Computed values

Al₃AsSb₂ (P3m1), +1.5% [0001] uniaxial strain / LAK / electron effective mass m*: 0.13 m₀